Calculated properties

Within rMS-RPBEl, MgCaSbI [R-3m, rhombohedral] (remark: doubtful: it includes the strain energy of another functional's geometry) is found to have an E_form of -1.1 eV per atom. Sc3Se [I-4, tetragonal] was studied in MACE-MPA-0 (machine-learned potential), where its E_form equals -0.8 eV per atom. Within DFT (PBEsol), Ta4NbV2 [P21/m] is found to have an E_form of 0.0 eV per atom. Hg5CdS3Se3 [Cm, monoclinic] was studied in TM (remark: doubtful: it includes the strain energy of another functional's geometry), where its E_form equals -0.2 eV per atom. Ga8Au5AgSr2 [I4mm, tetragonal] was studied in MACE-MPA-0 (machine-learned potential), where its E_form equals -0.4 eV per atom. NiHf3C [Cmcm, orthorhombic] was studied in DFT (PBEsol), where its E_form equals -0.6 eV per atom. Within rVV10, W4Te5S3 [Cm, monoclinic] is found to have an E_form of -0.3 eV per atom. Within r2SCAN+rVV10, Hf4SbAs2P [P-6m2] (remark: doubtful: it includes the strain energy of another functional's geometry) is found to have an E_form of -1.1 eV per atom. Within MACE-MPA-0 (machine-learned potential), Cu4Pb3BaTe8 [I4mm, tetragonal] is found to have an E_form of -0.4 eV per atom. Within DFT (PBEsol), SnSrBa2Te4 [Amm2, orthorhombic] is found to have an E_form of -1.4 eV per atom. Within r2SCAN+D3(BJ)-ATM, tantalum(IV) oxide [P2_1/c, monoclinic] is found to have an E_form of -2.9 eV per atom. Within rev-vdW-DF2, SnAg2Y2 [P4/mbm, tetragonal] (remark: doubtful: it includes the strain energy of another functional's geometry) is found to have an E_form of -0.5 eV per atom. Mg5Ta4 [I4/mmm] was studied in DFT (PBEsol), where its E_form equals 0.2 eV per atom. Ir5W4Mg [P4/mmm, tetragonal] was studied in hybrid DFT (HSE06) (remark: doubtful: it includes the strain energy of another functional's geometry), where its E_form equals -0.3 eV per atom. V3PN [Cmcm, orthorhombic] was studied in DFT (PBEsol), where its E_form equals -1.1 eV per atom. Within DFT (r2SCAN), RhTiCoSe4 [Cm, monoclinic] is found to have an E_form of -0.8 eV per atom. Ni2Co [Immm, orthorhombic] was studied in MACE-MPA-0 (machine-learned potential), where its E_form equals 0.0 eV per atom. Within DFT (r2SCAN), CaSr4Ba [Amm2, orthorhombic] is found to have an E_form of 0.0 eV per atom. AuAsS4 [P-1, triclinic] was studied in r2SCAN+D3(BJ), where its E_form equals -0.1 eV per atom. Ni2InSn3 [Pn-3m] was studied in DFT-LDA, where its E_form equals -0.1 eV per atom. PbHgZnS3 [C2] was studied in PET-OMAD-S+D3(BJ) (machine-learned potential), where its E_form equals -0.5 eV per atom. Within DFT (PBEsol), Pd3Ag2Sn [P2/m] is found to have an E_form of -0.3 eV per atom. NbHfTiC3 [I4mm, tetragonal] was studied in rev-vdW-DF2 (remark: doubtful: it includes the strain energy of another functional's geometry), where its E_form equals -0.9 eV per atom. Al5Ni3Pt2 [P4/mmm, tetragonal] was studied in SevenNet-0 (machine-learned potential), where its E_form equals -0.8 eV per atom.